Computed values

Crystal & Symmetry & System & Method & Result \\
\hline
ZnH$_2$ & I$\bar{4}$2d & - & DFT (r2SCAN) & volume 12.0 Å³/atom \\
LuY$_2$CuO$_6$ & Cmme & neutral oxygen vacancy defect (Vac$_{O}$), O-rich limit & DFT (r2SCAN) & formation energy 1.53 eV \\
Ca2Nb3Ge4 & Pnma & - & DFT (r2SCAN) & formation energy -0.56 eV/atom \\
Ba7Bi2Te4 & P1 & (10-2) surface & r2SCAN+rVV10 & surface energy 0.54 J/m2 \\
Sc$_2$TiO$_5$ & Cmc2$_1$ & - & DFT (r2SCAN) & electronic permittivity 4.39; lowest optical vibration at Γ 114 cm⁻¹; highest vibration at Γ, with the longitudinal shift 858 cm⁻¹ \\
NaLa$_4$Pd$_{15}$ & P4/mmm & hydrogen at an interstitial site (H$_{i}$) & DFT (r2SCAN) & binding energy of one added H atom 0.62 eV; volume that one added H atom takes up 2.8 Å³; change of the cell's net moment with one H atom added -0.86 μB \\
Ti$_4$ON (0001) & P$\bar{3}$m1 & same orientation, cut at a different position & DFT (r2SCAN) & surface energy 2.22 J/m2 \\
Ba8Ca2V6O25 & P3 & - & hybrid DFT (HSE06) & calculated least direct gap 3.87 eV \\
LuSiO$_2$(BO$_3$) & P2$_1$/c & - & DFT (r2SCAN) & density 5.24 g/cm³; energy above competing phases 102 meV/atom; cohesive energy 6.79 eV/atom \\
UNi$_2$Zn$_3$ & Imm2 & - & DFT (r2SCAN) & density 10.19 g/cm³; energy above competing phases 63 meV/atom; cohesive energy 3.37 eV/atom; states at Fermi level 0.20 per eV per atom \\
K$_2$CaSnO$_4$ & Pbcm & - & G₀W₀@r2SCAN & calculated band gap by G0W0 5.19 eV \\
CsSnBr$_3$ & Pnma & - & r2SCAN+rVV10 & volume 35.6 Å³/atom \\
Cu$_2$BeGeS$_4$ & I$\bar{4}$2m & - & HSE06 with spin-orbit coupling & excess of the least direct gap over the band gap by HSE06 with spin-orbit coupling 0.10 eV; narrowing of HSE06's band gap by spin-orbit coupling 0.01 eV \\
P$_3$N$_3$F$_6$ & Pnma & - & r2SCAN+rVV10 & calculated band gap 6.69 eV \\
CsBa2La18Cu32Au6 & R-3m & - & DFT (r2SCAN) & density 7.41 g/cm³; cohesive energy 4.03 eV/atom; states at Fermi level 0.651 per eV per atom \\
Ag$_2$MgSiSe$_3$S & Cm & - & an optimally tuned hybrid with spin-orbit coupling & calculated band gap 2.51 eV \\